Simulation summary

DFT (PBEsol) run on CaBe2Ge2-type UCo₂P₂ finished: shear modulus (Hill average) = 93.13 GPa, Young's modulus (Hill average) = 244.2 GPa, elastic constant C11 = 333.5 GPa, elastic constant C12 = 134.2 GPa, elastic constant C13 = 167.7 GPa, elastic constant C33 = 335.3 GPa
r2SCAN meta-GGA run on Al5 Cu3 Ir1 Ni1 (space group P4mm) (remark: doubtful) finished: shear modulus (Hill average) = 61.08 GPa, Young's modulus (Hill average) = 162.8 GPa, elastic constant C11 = 204.2 GPa, elastic constant C13 = 149.9 GPa, elastic constant C33 = 177.5 GPa, Poisson's ratio (Hill average) = 0.333
SevenNet-0 (machine-learned potential) run on Ca1 Co1 Ni1 Si2 (space group I-4) finished: shear modulus (Hill average) = 42.58 GPa, Young's modulus (Hill average) = 113.0 GPa, highest zone-centre vibration of the computed cell = 355.9 cm⁻¹, energy relative to the I-4m2 order = -3.540 meV/atom, Poisson's ratio (Hill average) = 0.327, longitudinal speed of sound in a polycrystal = 5.948 km/s
PET-OMAD-S (machine-learned potential) run on Cd1 Mg3 Se8 Zn4 (space group P3m1) finished: shear modulus (Hill average) = 18.67 GPa, Young's modulus (Hill average) = 50.18 GPa, elastic constant C11 = 79.80 GPa, elastic constant C12 = 42.35 GPa, elastic constant C13 = 35.57 GPa, elastic constant C33 = 95.60 GPa
DFT (PBEsol) run on Cs4 P1 Rb2 Sb1 (space group P-6m2), on the lattice of Cs4K2SbP finished: shear modulus (Hill average) = 5.59 GPa, Young's modulus (Hill average) = 14.76 GPa, elastic constant C11 = 23.47 GPa, elastic constant C12 = 14.09 GPa, elastic constant C13 = 6.39 GPa, elastic constant C33 = 22.90 GPa
r2SCAN meta-GGA run on Hf2MnCo3 (space group R-3m) (remark: doubtful) finished: shear modulus (Hill average) = 77.83 GPa, Young's modulus (Hill average) = 201.2 GPa, elastic constant C11 = 291.4 GPa, elastic constant C12 = 109.2 GPa, elastic constant C13 = 95.74 GPa, elastic constant C33 = 270.4 GPa
PET-MAD-S 1.6+D3(BJ) (machine-learned potential) run on C4Br4S3 (space group P-1) finished: shear modulus (Hill average) = 4.67 GPa, Young's modulus (Hill average) = 12.11 GPa, Poisson's ratio (Hill average) = 0.297
PET-OMAD-S (machine-learned potential) run on As1 P1 Sb2 Sc4 (space group P2/m) finished: shear modulus (Hill average) = 43.77 GPa, Young's modulus (Hill average) = 111.5 GPa, Poisson's ratio (Hill average) = 0.273, longitudinal speed of sound in a polycrystal = 5.239 km/s, transverse speed of sound in a polycrystal = 2.926 km/s, elastic Debye temperature = 348.9 K
SevenNet-0 (machine-learned potential) run on Al2 N5 Sc2 Y1 (space group R3m) finished: shear modulus (Hill average) = 76.34 GPa, Young's modulus (Hill average) = 205.8 GPa, elastic constant C11 = 322.4 GPa, elastic constant C12 = 193.0 GPa, elastic constant C13 = 140.7 GPa, elastic constant C33 = 446.8 GPa
PET-MAD-S 1.6 (machine-learned potential) run on NaLiRaSnTe4 (space group I-4) finished: shear modulus (Hill average) = 9.43 GPa, Young's modulus (Hill average) = 24.78 GPa, elastic constant C11 = 41.60 GPa, elastic constant C12 = 19.08 GPa, elastic constant C13 = 14.90 GPa, elastic constant C33 = 25.90 GPa
r2SCAN meta-GGA run on Al3 Co5 (space group P3m1) (remark: doubtful) finished: shear modulus (Hill average) = 53.89 GPa, Young's modulus (Hill average) = 144.8 GPa, elastic constant C11 = 227.2 GPa, elastic constant C12 = 155.3 GPa, elastic constant C13 = 77.05 GPa, elastic constant C33 = 314.6 GPa
PET-OMat-S (machine-learned potential) run on Cd3 Ni6 Ta1 V2 (space group Cmmm) finished: shear modulus (Hill average) = 43.33 GPa, Young's modulus (Hill average) = 117.5 GPa, Poisson's ratio (Hill average) = 0.356, longitudinal speed of sound in a polycrystal = 4.500 km/s, transverse speed of sound in a polycrystal = 2.126 km/s, elastic Debye temperature = 295.3 K
PET-OMat-S (machine-learned potential) run on hexagonal La₂O₃ finished: shear modulus (Hill average) = 36.18 GPa, Young's modulus (Hill average) = 98.10 GPa, elastic constant C11 = 196.7 GPa, elastic constant C12 = 118.2 GPa, elastic constant C13 = 78.64 GPa, elastic constant C33 = 125.5 GPa
PET-MAD-S 1.6 (machine-learned potential) run on Tl2Te5 (space group C2/m) finished: shear modulus (Hill average) = 7.33 GPa, Young's modulus (Hill average) = 19.52 GPa, Poisson's ratio (Hill average) = 0.331, longitudinal speed of sound in a polycrystal = 2.053 km/s, transverse speed of sound in a polycrystal = 1.031 km/s, elastic Debye temperature = 104.3 K
PET-OMat-S (machine-learned potential) run on Ag2 Bi1 K3 Na1 Sb1 (space group Imm2) finished: shear modulus (Hill average) = 8.99 GPa, Young's modulus (Hill average) = 22.83 GPa, highest zone-centre vibration of the computed cell = 173.9 cm⁻¹, energy relative to the Pm order with 48% unlike pairs = -0.203 meV/atom, Poisson's ratio (Hill average) = 0.270, longitudinal speed of sound in a polycrystal = 2.619 km/s
SevenNet-0 (machine-learned potential) run on Ba1 Gd1 I1 O6 (space group P312) finished: shear modulus (Hill average) = 29.99 GPa, Young's modulus (Hill average) = 78.87 GPa, elastic constant C11 = 151.1 GPa, elastic constant C12 = 86.96 GPa, elastic constant C13 = 41.45 GPa, elastic constant C33 = 70.94 GPa